DFT results

crystal & space group & method & remark & ΔH$_{f}$ [eV per atom] \\
\hline
Sc$_{2}$SiO$_{5}$ (scandium oxyorthosilicate) & Pnma, orthorhombic & LAK & doubtful: it includes the strain energy of another functional's geometry & -3.6 \\
HfTaV$_{2}$Ge$_{2}$ & P4mm, tetragonal & LDA & - & -0.5 \\
Ti$_{2}$VMoS$_{8}$ & Pmm2, orthorhombic & BEEF-vdW & doubtful: it includes the strain energy of another functional's geometry & -1.0 \\
YGaSnSi & P4/mmm, tetragonal & r2SCAN & - & -0.4 \\
TaB3 & R-3m & HSE06 & doubtful: it includes the strain energy of another functional's geometry & -0.5 \\
In2Sb4N3P3 & P3m1 & r2SCAN+rVV10 & doubtful: it includes the strain energy of another functional's geometry & 0.3 \\
Bi$_{10}$Te$_{3}$ & R$\bar{3}$m, rhombohedral & SG4 & doubtful: it includes the strain energy of another functional's geometry & -0.1 \\
Pd$_{2}$CuSb & Immm, orthorhombic & r2SCAN & - & -0.3 \\